{"formula": "IrSnTe4", "sg": "No. 12", "case": "[001] axis strained uniaxially by +1.5%", "xc": "mBEEF", "near-Fermi-level density of states (DOS, window half-width ≈ 0.2 eV) [states/eV per atom]": 0.450}
{"formula": "delta-AuSn", "sg": "No. 194", "case": "[0001] axis strained uniaxially by -0.5%", "xc": "GAM", "near-Fermi-level density of states (DOS, window half-width ≈ 0.2 eV) [states/eV per atom]": 0.381, "average band velocity magnitude at EF [10⁵ m/s]": 10.74, "E(ε) − E(0) [meV/atom]": 0.156, "σ (uniaxial, tension positive) [GPa]": -0.352}
{"formula": "WZrTa2Ge2", "sg": "I4mm", "xc": "LDA", "near-Fermi-level density of states (DOS, window half-width ≈ 0.2 eV) [states/eV per atom]": 0.581}
{"formula": "Pd2B", "sg": "No. 58", "case": "-1.2% isotropic strain within the (100) plane", "xc": "r²SCAN-L", "near-Fermi-level density of states (DOS, window half-width ≈ 0.2 eV) [states/eV per atom]": 0.280, "E(ε) − E(0) [meV/atom]": 1.824, "average in-plane normal stress (+ tensile, − compressive) [GPa]": -1.851}